{"compound": "tetragonal CaCdGe", "space_group": "P4/nmm", "method": "DFT-PBE", "net magnetization [μB per atom]": 0.00}
{"compound": "cubic RaZrO3", "space_group": "Pm-3m", "method": "r2SCAN+rVV10", "net magnetization [μB per atom]": 0.00}